* H transport along the (10-12)/[1-210] symmetric tilt grain boundary in hexagonal close-packed Ru: DFT (r2SCAN) (remark: this method missed its lab check) migration barrier of the interstitial H (along [1-210]) 0.29 eV, migration barrier of the interstitial H (along [10-1-1]) 0.76 eV
* H diffusion along the Σ17 (530)[001] symmetric tilt grain boundary in bcc Mo: DFT (r2SCAN) (remark: this method missed its lab check) migration barrier of the interstitial H (along [001]) 0.30 eV, migration barrier of the interstitial H (along [3-50]) 0.72 eV